DFT results

HSE predicts that ordered MgSn₀.₅Si₀.₅N₂ [I4̄, tetragonal] (-1.5% biaxial strain in the (001) plane) has a calculated energy gap of 3.5 eV.

r2SCAN0 predicts that GeSi₂ [P3̄m1, trigonal] (-1.2% biaxial strain in the (0001) plane) has a calculated energy gap of 1.5 eV.

HISS gives PdCoIr₂Si₂ [P3m1, trigonal] (on the lattice of Ir2CoNiSi2) a calculated energy gap of 0.0 eV.

r2SCAN-L gives Cr₃Si [Pm3̄n, cubic] (+3% biaxial strain in the (001) plane) a calculated energy gap of 0.0 eV. In the lab, unstrained Cr3Si (A15, Pm-3n) shows a band gap of 0 eV (metallic, no gap).

HISS predicts that ZnFe₅ [Cmmm, orthorhombic] (remark: doubtful: it relaxed to a cell whose proportions differ from the given one's by over 8%) has a calculated energy gap of 0.0 eV.

evGW0@r2SCAN gives MnMoBr₅ [C2/c, monoclinic] a calculated energy gap of 3.1 eV.

r²SCAN predicts that InPt₆Cr [P4/mmm, tetragonal] has a calculated energy gap of 0.0 eV.

LDA predicts that Pd₂Co [Cmcm, orthorhombic] (spins parallel) has a calculated energy gap of 0.0 eV.